Simulation summary

| Compound | Space group | Theory | Result |
|---|---|---|---|
| SrCuScSe2S | Cmcm | DFT-r2SCAN | electron band mass 0.68 m0 |
| Sr3Pd2Sn9 | Immm | DFT-r2SCAN | density of states at the Fermi level 0.42 per eV per atom |